DFT results

formula; space group; case; method; result; lab value
AlAsIn2P2; P3m1; -; r2SCAN; "lattice constant a 4.114 Å; lattice constant c 20.24 Å; density 4.404 g/cm³; mean distance to the nearest neighbour 2.486 Å"; -
Pt2Se10Sn3; P-3m1; +1% isotropic strain within the (0001) plane; r²SCAN+D3(BJ); "lattice constant a 3.823 Å; lattice constant c 28.65 Å; density 7.033 g/cm³; mean distance to the nearest neighbour 2.641 Å; shortest distance from Sn to its first shell of neighbours 2.710 Å; longest distance from Sn to its first shell of neighbours 2.717 Å"; -
Mn2CoAl3; P4/mmm; +1.5% biaxial strain in the (001) plane; PBEsol; "lattice constant a 2.809 Å; lattice constant c 9.379 Å; density 5.605 g/cm³; mean distance to the nearest neighbour 2.507 Å; shortest distance from Mn to its first shell of neighbours 2.565 Å; longest distance from Mn to its first shell of neighbours 2.809 Å"; -
MgVO3; Cmcm; +0.8% biaxial strain in the (100) plane; HSE06; "lattice constant a 5.239 Å; lattice constant b 10.17 Å; lattice constant c 5.263 Å; density 2.920 g/cm³; mean distance to the nearest neighbour 1.827 Å; shortest distance from O to its first shell of neighbours 1.642 Å"; -
Fe2PtPd4Ni5; Pm; +0.75% biaxial strain in the (001) plane; PBEsol; "lattice constant a 5.303 Å; lattice constant b 3.639 Å; lattice constant c 8.246 Å; density 11.27 g/cm³; mean distance to the nearest neighbour 2.525 Å; shortest distance from Pd to its first shell of neighbours 2.555 Å"; -
CuInO6Si2; R3; -0.5% isotropic strain within the (0001) plane; HSE06; "lattice constant a 4.772 Å; lattice constant c 14.69 Å; density 5.684 g/cm³; mean distance to the nearest neighbour 1.823 Å; shortest distance from Si to its first shell of neighbours 1.763 Å; longest distance from Si to its first shell of neighbours 1.812 Å"; -
niobia (Nb2O5); P-1; under 4 GPa pressure; HSE06+D3; "lattice constant a 3.699 Å; lattice constant b 4.850 Å; lattice constant c 5.437 Å; density 5.221 g/cm³; mean distance to the nearest neighbour 1.886 Å; shortest distance from O to its first shell of neighbours 1.860 Å"; Nb2O5 (phase not stated) at ambient pressure: density 4.55 g/cm³
Ga4In3P5As2; R3m; +3% biaxial strain in the (0001) plane; r2SCAN; "lattice constant a 4.153 Å; lattice constant c 68.50 Å; density 4.517 g/cm³; mean distance to the nearest neighbour 2.446 Å; shortest distance from P to its first shell of neighbours 2.357 Å; longest distance from P to its first shell of neighbours 2.560 Å"; -